First-principles data

crystal & symmetry & method & remark & enthalpy of mixing ΔH_mix from the C2/m end members V₂Au and Nb₂Au [meV/atom] \\
\hline
NbV₃Au₂ & P1̄, No. 2 & r2SCAN+D3(BJ)-ATM+SOC & doubtful: it includes the strain energy of another functional's geometry & 19.45 \\